Simulation summary

## Rh<sub>2</sub>GeSb [#26]
PET-OMAD-S (machine-learned potential) results
frequency of the lowest Γ-point optical mode (negative values denote imaginary frequencies): 78.66 1/cm

## Na<sub>2</sub>RbH<sub>3</sub> [#71], +1.5% uniaxial strain parallel to [001]
HSE results
frequency of the lowest Γ-point optical mode (negative values denote imaginary frequencies): 72.20 1/cm

## V5Mo3 [Cmmm]
r²SCAN results
mean atomic volume: 14.1 A^3/atom

## Fe2CoZn [P4mm]
r²SCAN results
remark: without LO-TO splitting
ω<sub>max</sub>(Γ): 307 1/cm